Computed values

Compound	Space group	Case	Theory	Remark	Result
LuGaO₃	No. 194	+1% biaxial strain in the (0001) plane	PET-OMAD-S (machine-learned potential)	-	mean atomic volume 12 A^3/atom
RuCo₂NiSi₈	No. 123	-	SevenNet-l3i5 (machine-learned potential)	-	E_f -0.4 eV/atom
Ga₇N₄P₃	No. 160	-	PET-OMAD-S (machine-learned potential)	-	mean atomic volume 15 A^3/atom
MoTe₂	-	two-dimensional crystal, +1.5% biaxial strain in its plane	PW91	-	ionization energy 5.0 eV
rock-salt LaTe	Fm-3m	-	DFT (r2SCAN)	-	elastic constant C44 9.70 GPa; polycrystalline Poisson's ratio ν (Hill average) 0.323
Ge₂Al₂O₅	No. 164	-	DFT-LDA	-	mean atomic volume 11 A^3/atom
KTi2CP	P4mm	-1.5% biaxial strain in the (110) plane	DFT (PBE)	doubtful	N(E) within ~0.2 eV of E_F 0.311 states/eV per atom
Li₂F	No. 164	-	DFT (PBE)	without LO-TO splitting	maximum zone-center phonon frequency (no LO-TO splitting) 515 cm^-1